Simulation summary

compound  symmetry  system  theory  remark  result
originally bare (0001) face of alpha-Al2O3 with 10.2 oxygen atoms removed per square nanometer and 2 F put in place of each  -  reaction O(surface) + F2(g) → 2 F(surface) + 1/2 O2(g), 1.37 nm^2 surface supercell  r²SCAN+rVV10  not checked against measurements; a rebuilt layer, which a real surface needn't reach  ΔEr averaged over coverage from 0 to this value -5.28 eV
gaseous Htriaz  -  name: 1,3-diisopropyltriazene  r²SCAN-D4//ωB97X-D3(BJ)  not checked against measurements; the ion is at best metastable  adiabatic ionization energy (AIE) including structural rearrangement of the cation 7.06 eV
reaction cyclo[CH(CH(CH3)2)CH2CH2CH(CH3)CH2CH2]* → cyclo[C(CH(CH3)2)CH2CH2CH(CH3)CH2CH2]* + H* on Ru(10-11)  -  -  r²SCAN+rVV10//rev-vdW-DF2  not checked against measurements  ΔEr (each adsorbed species calculated separately) -0.07 eV
the reaction SiH3* → SiH2* + H* on Si-terminated TaSi2(10-12)  -  -  RPBE//rev-vdW-DF2  not checked against measurements  ΔEr (each adsorbed species calculated separately) -0.24 eV
C49 HfSi2(001) with a flat, clean surface  -  (1×1) surface cell  PBEsol with spin–orbit coupling + Boltzmann transport  the same calculation in r2SCAN missed its lab check on pure metals  fraction of drift momentum lost in surface scattering, 1 - p (0 if specular) 0.286; excess resistivity × film thickness per surface, thick-film limit, mean over current directions 18.17 μΩ cm nm; one surface's contribution to (ρ − ρ0)d in a thick film with current along [100] 20.94 μΩ cm nm; one surface's contribution to (ρ − ρ0)d in a thick film with current along [010] 15.36 μΩ cm nm; diffuse fraction (1 − p) for the unrelaxed atomic positions, 0 for mirror-like reflection 0.277; thickness-normalised excess resistivity Δρ·d for one surface of a thick film, 100% diffuse scattering 63.52 μΩ cm nm
gas-phase dissociative electron attachment e⁻ + GaH2Et → GaHEt⁻ + H  -  -  ωB97M-V//ωB97X-D3(BJ)  not checked against measurements  thermochemical reaction threshold ΔE(0 K) 2.32 eV
the gas-phase reaction Al(tBu)3 + NH3 → Al(tBu)2(NH2) + isobutane  -  -  ωB97M-V//PBE0-D3(BJ)  not checked against measurements  heat of reaction at 298 K (ΔH, negative if exothermic) -129.0 kJ/mol; ΔG_rxn at 298 K and 1 bar -139 kJ/mol; ΔG_rxn at 500 K and 1 bar -146 kJ/mol; ΔG_rxn at 700 K and 1 bar -152 kJ/mol
gaseous VCl3(NiPr2)  -  -  PBE0-D3(BJ)  -  dipole moment of the molecule, μ 5.20 D; HOMO level -7.23 eV; theoretical HOMO-LUMO separation 3.80 eV; zero-point energy (ZPE) 524.3 kJ/mol; standard-state entropy at 298 K 528 J/(mol K); harmonic frequency of the mode with the highest IR intensity 469 cm-1
P(ads) on NiSi(111), Ni/Si-terminated  -  -  rev-vdW-DF2  -  shortest P-Si distance (adsorbate P, surface Si) 2.33 Å; shortest P-Ni distance (adsorbate P, surface Ni) 2.50 Å
gas-phase dissociation AlCl2(OtBu) → AlCl(OtBu) + Cl  -  -  B2GP-PLYP-D3(BJ)//ωB97X-D3(BJ)  not checked against measurements  bond dissociation energy D_0 4.98 eV
wurtzite AlN(0001) film sandwiched between N-terminated HfN(111) electrodes under short-circuit conditions  -  monodomain ferroelectric 8 cation layers thick, rocksalt-structured HfN strained to be commensurate with it, sharp interfaces  r²SCAN+rVV10  this method missed its lab check; includes any change in the interface's bonding  ferroelectric modulation of the electron barrier height (polarisation away from minus towards the electrode) -1.65 eV; electron barrier change ΔΦn upon switching, scaled to the thick-film limit (polarization away from the electrode minus toward it) -1.56 eV; effective charge-screening length l_eff -0.051 Å
beta-Ga2O3  -  point defect Mo_Ga, lowest-energy configuration for each charge state  DD-r²SCAN  the supercell may bias an open shell's anisotropy; not checked against measurements  lowest of the three principal elastic dipole components, charge +2, Fermi level pinned to the VBM (positive = lattice dilation) 2.5 eV; intermediate principal value of the force dipole tensor (elastic dipole, positive for dilation of the crystal) in the +2 charge state, EF at the valence band top 7.2 eV; highest elastic dipole principal value for the defect with charge +2, Fermi level at the top of the valence band (expansion positive) 8.0 eV
VAl3  I4/mmm  (211) facet, outer planes as cut: V/Al/Al/Al at depths of 0.0/0.4/0.8/1.2 Å, axes: 3.8 × 3.8 × 8.3 Å  RPBE//rev-vdW-DF2  not checked against measurements  surface energy σ (at mid-range chemical potentials) 2.05 J/m²
monoclinic HfO2  P21/c  Nb on Hf's site, net spin 0 μB at charge +1 and 1 μB at charge 0  DD-r²SCAN  the host also self-traps holes; such values missed their lab check  Eem for hole capture at q = 0 (vertical, if radiative) 3.16 eV; vertical hole photoionization energy of the defect in charge state +1 5.09 eV
K adatom on free-standing monolayer 2H-MoSe2  -  -  r²SCAN+rVV10  a further charge may be stable  stable charge state at midgap Fermi level 1 e
BaPd2Bi2  P2_1/m  structure optimized with r2SCAN, axes chosen so that c > a > b  HSE06 + Boltzmann transport with a constant mean free path  the same calculation in r2SCAN missed its lab check; without dispersion, so weakly bound layers or chains may lie too far apart; so anisotropic that a polycrystal's value can lie far from the mean  directional mean of the ordinary Hall coefficient for ωcτ ≪ 1 at 295 K (RH < 0 for electrons) 0.648 ×10⁻¹⁰ m³/C
Mg3Ir  P6_3/mmc  r2SCAN-optimized geometry  LAK + Boltzmann transport with a constant relaxation time  the same calculation in r2SCAN missed its lab check on Hall coefficients for a constant mean free path  ordinary low-field Hall coefficient RH for B ∥ a at 295 K (negative for electrons) 2.04 ×10⁻¹⁰ m³/C; ordinary Hall coefficient R0 in the low-field limit (T = 295 K, H ∥ c, negative for electrons) 4.62 ×10⁻¹⁰ m³/C; directional mean of the ordinary Hall coefficient for ωcτ ≪ 1 at 295 K (RH < 0 for electrons) 2.90 ×10⁻¹⁰ m³/C
gaseous SiH2(CF3)  -  name: dihydrido(trifluoromethyl)silicon  ωB97M-V//ωB97X-D3(BJ)  -  Si 3p contribution to the orbital occupied by the extra electron at the optimized anion geometry 68 %; Si 3s contribution to the orbital occupied by the extra electron at the optimized anion geometry 20 %; H 1s contribution to the orbital occupied by the extra electron at the optimized anion geometry 6 %; root-mean-square radius of the excess electron's orbital at the optimized anion geometry 1.7 Å
hydroxylated (101) face of α-cristobalite SiO2 with 4.9 OH nm⁻² present as single silanols  -  band of the skeletal bend at CH bonded to two C and Ru (mixed with the antisymmetric Ru-C stretch of CH bonded to two C and Ru; the lower in wavenumber of 2 such; 2 modes per cell) at the reacting site after the step O-H* + RuCp2 → O-Ru(C5H5)* + CpH, supercell cross-section 1.6 nm²  r²SCAN+rVV10  such values missed their lab check in r2SCAN+rVV10; the product may have lower forms  intensity-weighted band centre (harmonic) 583 cm-1; harmonic freq. (deuterated, H → D) 518 cm-1
the reaction CoH(PF3)4(g) + 2 Al(CH3)2Cl(g) → CoAl(s) + Al(CH3)Cl2(g) + 4 PF3(g) + 2 CH3(g) + CH4(g)  -  -  rev-vdW-DF2  this method missed its lab check, putting depositions too far uphill  reaction energy (electronic) 3.98 eV; reaction free energy at 200 °C with each gas at 1 bar 0.24 eV; reaction free energy at 300 °C with each gas at 1 bar -0.46 eV; reaction free energy at 400 °C with each gas at 1 bar -1.15 eV
Σ7 (321)[-111] symmetric tilt grain boundary in diamond-cubic C  -  -  PBEsol  from thin grains and few k-points, so it can be tenths of an eV off; the cell has a built-in field  theoretical Eg 3.76 eV
atomic Cl coadsorbed with 5.3 preadsorbed C atoms per nm² on Mo(110)  -  cell cross-section 1.12 nm^2  RPBE//rev-vdW-DF2  the same calculation in rev-vdW-DF2 missed its lab check on clean surfaces; the surface itself rearranges; the layer has a lower arrangement that the search missed  surface binding energy of the adsorbate, Eb (negative if bound) -3.90 eV; change in adsorption energy relative to the clean surface (positive = weaker binding) -0.07 eV
Si  -  Vac_Si–Sn_Si pair, charge 0, spin 1, about D3d symmetry, nucleus: Si with 4 Si at 2.36 to 2.39 Å, 3.92 Å from the atom with the most spin, mean of 6 alike  DD-PBE0 on HSE06 geometries  the ground state is unsure  net spin within the atom's Voronoi cell 0.013 electrons
SiH3F adsorbed on Co/Si-terminated CoSi(100)  -  -  optB88-vdW//rev-vdW-DF2  the same calculation in rev-vdW-DF2 missed its lab check; some starts fell apart, so it may be short-lived  surface binding energy of the adsorbate, Eb (negative if bound) -1.10 eV; formation energy E_f with respect to gaseous HF, SiH4 and H2 -2.26 eV
D023 HfAl3  -  -  r²SCAN+rVV10//rev-vdW-DF2  -  formation enthalpy at 298 K including harmonic vibrational contributions -0.440 eV atom⁻¹
5-layer stack of MoS2 in AbA CaC AbA CaC AcA stacking  -  site order: bottom to top, uppercase = anion  rev-vdW-DF2  not checked against measurements  interlayer gap d between layers 1 and 2 from the bottom, measured between facing atomic planes 3.019 Å; interlayer gap d between layers 2 and 3 from the bottom, measured between facing atomic planes 3.017 Å; interlayer gap d between layers 3 and 4 from the bottom, measured between facing atomic planes 3.017 Å; interlayer gap d between layers 4 and 5 from the bottom, measured between facing atomic planes 3.042 Å
Ge(100)-(2×1), with one H on each dimer atom  -  band of the symmetric C-H stretch of CH3 bonded to C (3 modes per cell) at the reacting site after the step Ge-H* + Hf(NEtMe)4 → Ge-Hf(NEtMe)3* + HNEtMe, 1.3 nm² cell  rev-vdW-DF2  the product may have lower forms  intensity-weighted band centre (harmonic) 2941 cm-1
ZrAl3-type Pd3Tl  I4/mmm  r2SCAN structure  r²SCAN with spin–orbit coupling + Boltzmann transport with a constant mean free path  the same calculation in r2SCAN missed its lab check  ordinary low-field Hall coefficient RH for B ∥ a at 295 K (negative for electrons) 21.7 ×10⁻¹⁰ m³/C; ordinary Hall coefficient R0 in the low-field limit (T = 295 K, H ∥ c, negative for electrons) 1.96 ×10⁻¹⁰ m³/C; directional mean of the ordinary Hall coefficient for ωcτ ≪ 1 at 295 K (RH < 0 for electrons) 15.1 ×10⁻¹⁰ m³/C
(100) ScF3 at the fivefold site  -  reaction Sc* + 3 F* + Ga(NMe2)3(g) → Sc vacancy + ScF2(NMe2)(g) + GaF(NMe2)2(g) at a top Sc atom (originally bonded to 5 F), 1.62 nm^2 surface supercell  HSE06-D3(BJ)//r²SCAN+rVV10  r2SCAN+rVV10 missed its lab check on which materials etch; the vacancy's form may be peculiar to r2SCAN+rVV10  overall reaction energy per removed atom 6.31 eV
InGaZnO4 (amorphous, low density, 4.75 g/cm³)  -  O atom (bonded to 1 Ga and 2 Zn; 2.81 Å from the defect) at an O vacancy (charge 0; the missing O was bonded to 2 Ga and 1 Zn; nearest metals Ga at 2.1 Å, Ga at 2.4 Å, Zn at 2.6 Å, In at 3.6 Å and In at 3.6 Å)  HSE06 on r²SCAN geometries  such values missed their lab check; a learned potential made the glass  nuclear quadrupole coupling constant C_Q of ¹⁷O -4.46 MHz
SiO2 on Si(001)  -  mean line of the regular Si atoms inside the amorphous SiO2 in a stack  HSE06 ΔSCF  one small model of the interface; includes this model's interface dipole  Si 2p core-electron binding energy (CEBE) from the Si VBM, with one-line calibration to experiment 103.24 eV
CaZrO3 with the perovskite structure  -  (001) film at +3% biaxial strain, space group Cc, pseudocubic axes a ≤ b, single domain at 0 K and fixed strain  PBEsol  not checked against measurements  lowest principal static dielectric constant 21.9; middle eigenvalue of the static dielectric tensor 25.1; largest eigenvalue of the static dielectric tensor 28.9